Simulation summary

ZrMoN2 in #187, (10-10) plane strained biaxially by +1%
functional: DFT (PBEsol)
remark: doubtful
mean Fermi speed: 2.525 10⁵ m/s

TiCuAl2 in #160
functional: AM05
remark: doubtful
mean Fermi speed: 3.153 10⁵ m/s

Mo2Cr in #164
functional: WC+SOC
remark: doubtful
mean Fermi speed: 4.860 10⁵ m/s

europium(II) oxide in #225, uniaxially strained by +1% along [111]
functional: DFT (PBE)
mean Fermi speed: 1.352 10⁵ m/s
largest on-site spin moment: 6.574 μB
energy relative to the unstrained structure: 0.551 meV/atom
uniaxial tensile stress (negative in compression): 1.408 GPa
experiment: unstrained EuO (rock salt, Fm-3m): ordered moment 6.9 μB (for Eu)

HfZrN2 in P-6m2, +1.5% biaxial strain in the (10-10) plane
functional: r2SCAN meta-GGA
remark: doubtful
mean Fermi speed: 4.731 10⁵ m/s

AgGaSeTe in P4mm
functional: r2SCAN meta-GGA
mean Fermi speed: 5.797 10⁵ m/s

Ni2SeS in P-6m2
functional: rSCAN
mean Fermi speed: 3.696 10⁵ m/s

YNbCoAu in #38, at 6 GPa
functional: DFT-LDA
mean Fermi speed: 3.400 10⁵ m/s

vanadium mononitride in #194, at 9 GPa
functional: DFT (PBE)
remark: doubtful
mean Fermi speed: 2.434 10⁵ m/s

hcp tin in #194, at 1.5 GPa
functional: BLYP
remark: doubtful
mean Fermi speed: 10.27 10⁵ m/s

L21 FeCo2In, (001) plane strained biaxially by +1.5%
functional: DFT (PBE)
mean Fermi speed: 4.827 10⁵ m/s
largest on-site spin moment: 2.825 μB
energy relative to the unstrained structure: 2.969 meV/atom
mean in-plane stress σ∥ (positive = tensile): 2.427 GPa

RuPt2Ni in P4/mmm, -1.2% uniaxial strain along [110]
functional: DFT (PBE)
remark: doubtful
mean Fermi speed: 2.636 10⁵ m/s

YSn2Pb in #123
functional: DFT (PBEsol)
remark: doubtful
mean Fermi speed: 6.126 10⁵ m/s

trinickel silicide in #221
functional: r2SCAN meta-GGA
mean Fermi speed: 1.724 10⁵ m/s

Mg2TlAl in #216, using the Mg2TlIn cell parameters
functional: r2SCAN meta-GGA
remark: doubtful
mean Fermi speed: 9.331 10⁵ m/s

AgIn in P4/mmm, +3.6% biaxial strain in the (001) plane
functional: PW91
remark: doubtful
mean Fermi speed: 11.14 10⁵ m/s

niobium mononitride in #225
functional: DFT (PBEsol)
mean Fermi speed: 9.020 10⁵ m/s

tellurium in #12
functional: DFT-LDA
remark: doubtful
mean Fermi speed: 8.302 10⁵ m/s

Al2Cd in I4/mmm
functional: DFT-LDA
mean Fermi speed: 13.41 10⁵ m/s

ordered Si0.5Sn0.5 in #221
functional: DFT (PBE)
mean Fermi speed: 13.69 10⁵ m/s

HfAgGa2 in #123, (001) plane strained biaxially by +3%
functional: revTPSS
mean Fermi speed: 7.014 10⁵ m/s

Cd2Bi in #191
functional: DFT-LDA
mean Fermi speed: 8.463 10⁵ m/s

B2 CdAu
functional: DFT (PBEsol)
remark: doubtful
mean Fermi speed: 15.31 10⁵ m/s

NiS3 in #47
functional: DFT (PBEsol)
remark: doubtful
mean Fermi speed: 6.403 10⁵ m/s

PdCoOS in #160, (11-20) plane strained biaxially by -2%
functional: DFT (PBE)
mean Fermi speed: 3.094 10⁵ m/s
energy relative to the unstrained structure: 11.21 meV/atom
mean in-plane stress σ∥ (positive = tensile): -6.999 GPa

hcp Re in P63/mmc
functional: r2SCAN meta-GGA
mean Fermi speed: 5.715 10⁵ m/s
m.p.: 2805 K
experiment: melting point 3444 K

PdInSn in #38
functional: DFT (PBEsol)
mean Fermi speed: 8.359 10⁵ m/s

hcp Au in P63/mmc, +1.6% biaxial strain in the (11-20) plane, other dimensions held
functional: PBEsol+SOC
mean Fermi speed: 11.23 10⁵ m/s

InBBi2 in #160
functional: DFT-LDA
mean Fermi speed: 6.949 10⁵ m/s

NaIn3 in Pm-3m, on the lattice of NaPb3
functional: rSCAN
remark: doubtful
mean Fermi speed: 10.29 10⁵ m/s

TiCoAgAl in #99, (001) plane strained biaxially by -2.4%
functional: DFT (PBE)
remark: doubtful
mean Fermi speed: 2.421 10⁵ m/s

delafossite PdCoO2, uniaxially strained by -1% along [11-20]
functional: DFT (PBEsol)
mean Fermi speed: 4.844 10⁵ m/s
energy relative to the unstrained structure: 0.937 meV/atom
uniaxial tensile stress (negative in compression): -2.753 GPa